Calculated properties

formula  case  functional  remark  log10 of the net rate per site in s⁻¹, ignoring competing reactions (150 °C)  log10 of the net rate per site in s⁻¹, ignoring competing reactions (250 °C)  log10 of the net rate per site in s⁻¹, ignoring competing reactions (350 °C)
amorphous Si3N4, surface groups: 4.3 NH2/nm² + 4.3 NH/nm²  reaction [C2H2N3]* + HfCp(NMe2)3 → NMe2* + [C2H2N3]Hf(C5H5)(NMe2)2 (HfCp(NMe2)3 = (cyclopentadienyl)tris(dimethylamido)hafnium) at a full inhibitor layer of 1,2,4-triazole (bound by triazole + NH2* → C2H2N3* + NH3; 3.4 per nm²), in-plane cell area 1.16 nm², pressure of the gas 10 Pa  transition-state theory on rev-vdW-DF2//r2SCAN+rVV10  not checked against measurements; from a constrained structure, not a true saddle; its edge-sharing tetrahedra may be unusually reactive; one patch of a glass that a learned potential made; the separated products may be too high; the slab has a lower form; with estimated vibrations  -10.7  -9.4  -8.5
amorphous SiO2 surface with an OH density of 4.1 nm⁻²  reaction O-H* + Hf(NEtMe)4 → O-Hf(NEtMe)3* + HNEtMe (Hf(NEtMe)4 = tetrakis(ethylmethylamido)hafnium) at a full inhibitor layer of butylphosphonic acid (bound by BuPO3H2 + OH* → PC4H10O3* + H2O; 3.4 per nm²), in-plane cell area 1.45 nm², pressure of the gas 10 Pa  transition-state theory on rev-vdW-DF2//r2SCAN+rVV10  not checked against measurements; from a constrained structure, not a true saddle; one patch of a glass that a learned potential made; the final products' energy is unknown; the slab has a lower form; with estimated vibrations  -68.5  -56.9  -49.0